Calculated properties

Co8Fe2Nb [C2/m] was studied in PET-OMat-S (machine-learned potential), where its Hill shear modulus equals 73.13 GPa, its E_Hill equals 192.5 GPa, its νH equals 0.316, its longitudinal sound speed in the polycrystalline material equals 5.550 km/s, its isotropic aggregate VS equals 2.877 km/s and its Debye temperature from elastic constants equals 424.1 K.
AlCaF6 [Fm-3m] was studied in PET-MAD-S 1.6 (machine-learned potential), where its Hill shear modulus equals 22.76 GPa, its E_Hill equals 61.11 GPa, its elastic stiffness c11 equals 160.1 GPa, its elastic stiffness c12 equals 16.87 GPa, its elastic stiffness c44 equals 7.83 GPa and its νH equals 0.342.
Within DFT-PBEsol, BiBaAsO6 [P312] is found to have a Hill shear modulus of 38.20 GPa, an E_Hill of 100.6 GPa, an elastic stiffness c11 of 189.0 GPa, an elastic stiffness c12 of 97.36 GPa and an elastic stiffness c13 of 49.78 GPa.
InMn2WB4 [Pmmm] was studied in DFT-PBEsol, where its Hill shear modulus equals 93.02 GPa, its E_Hill equals 243.7 GPa, its νH equals 0.310, its longitudinal sound speed in the polycrystalline material equals 5.934 km/s, its isotropic aggregate VS equals 3.114 km/s and its Debye temperature from elastic constants equals 484.9 K.
Within PET-OMAD-S (machine-learned potential), TiZr2CN2 [P3m1] is found to have a Hill shear modulus of 154.7 GPa, an E_Hill of 380.9 GPa, an elastic stiffness c11 of 425.1 GPa, an elastic stiffness c12 of 124.6 GPa, an elastic stiffness c13 of 153.9 GPa and an elastic stiffness c33 of 409.9 GPa.
TiPdGe [F-43m] was studied in SevenNet-0 (machine-learned potential), where its Hill shear modulus equals 12.64 GPa, its E_Hill equals 36.67 GPa, its total-energy difference E − E_Pnma equals 92.02 meV/atom, its νH equals 0.450, its longitudinal sound speed in the polycrystalline material equals 4.437 km/s and its isotropic aggregate VS equals 1.333 km/s.
Within DFT-PBEsol, ZnLiKS2 [I-4m2] (on the lattice of RbLiZnS2) is found to have a Hill shear modulus of 13.95 GPa, an E_Hill of 35.56 GPa, an elastic stiffness c11 of 76.00 GPa, an elastic stiffness c12 of 5.03 GPa and an elastic stiffness c13 of 8.85 GPa.
In4Cu2AsPSe4 [C222] was studied in PET-OMAD-S (machine-learned potential), where its Hill shear modulus equals 23.02 GPa, its E_Hill equals 61.15 GPa, its νH equals 0.328, its longitudinal sound speed in the polycrystalline material equals 4.015 km/s, its isotropic aggregate VS equals 2.030 km/s and its Debye temperature from elastic constants equals 231.8 K.
Within SevenNet-0 (machine-learned potential), Ba4SrMgN2Bi2 [Cmmm] is found to have a Hill shear modulus of 19.15 GPa, an E_Hill of 49.43 GPa, a νH of 0.291, a longitudinal sound speed in the polycrystalline material of 3.349 km/s, an isotropic aggregate VS of 1.819 km/s and a Debye temperature from elastic constants of 190.8 K.
ZrRh5 [Cmmm] was studied in MACE-MPA-0 (machine-learned potential), where its Hill shear modulus equals 111.4 GPa, its E_Hill equals 286.8 GPa, its νH equals 0.287, its longitudinal sound speed in the polycrystalline material equals 5.797 km/s, its isotropic aggregate VS equals 3.169 km/s and its Debye temperature from elastic constants equals 425.6 K.
Au2AlGaSe4 [I222] was studied in PET-MAD-S 1.6+D3(BJ) (machine-learned potential), where its Hill shear modulus equals 15.70 GPa, its E_Hill equals 39.67 GPa and its νH equals 0.263.
GaCo7 [I4/mmm] was studied in DFT-r2SCAN (remark: doubtful), where its Hill shear modulus equals 87.48 GPa, its E_Hill equals 228.0 GPa, its elastic stiffness c11 equals 247.3 GPa, its elastic stiffness c12 equals 168.7 GPa, its elastic stiffness c13 equals 166.0 GPa and its elastic stiffness c33 equals 243.7 GPa.
Within PET-OMat-S (machine-learned potential), Co7Mn [I4/mmm] is found to have a Hill shear modulus of 49.18 GPa, an E_Hill of 134.5 GPa, an elastic stiffness c11 of 312.6 GPa, an elastic stiffness c12 of 36.02 GPa, an elastic stiffness c13 of 158.1 GPa and an elastic stiffness c33 of 189.1 GPa.
Within EAM (force field), AgCo4Pd [F-43m] is found to have a Hill shear modulus of 61.77 GPa, an E_Hill of 165.3 GPa, an elastic stiffness c11 of 235.8 GPa, an elastic stiffness c12 of 136.9 GPa, an elastic stiffness c44 of 71.67 GPa and a νH of 0.338.
Within MACE-MPA-0 (machine-learned potential), InZn4Cu5 [P4/mmm] is found to have a Hill shear modulus of 27.09 GPa, an E_Hill of 74.79 GPa, an elastic stiffness c11 of 112.1 GPa, an elastic stiffness c12 of 102.6 GPa, an elastic stiffness c13 of 95.10 GPa and an elastic stiffness c33 of 127.2 GPa.
Cd2Mg5S4Se3 [R3m] was studied in PET-OMat-S (machine-learned potential), where its Hill shear modulus equals 17.62 GPa, its E_Hill equals 47.26 GPa, its elastic stiffness c11 equals 77.82 GPa, its elastic stiffness c12 equals 37.84 GPa, its elastic stiffness c13 equals 32.86 GPa and its elastic stiffness c33 equals 84.14 GPa.